Ag3PO4 (112) surface in I-42m, no. 121, top layer 3 O, then Ag3P, from the bulk band edges by r2SCAN meta-GGA => electron affinity 5.66 eV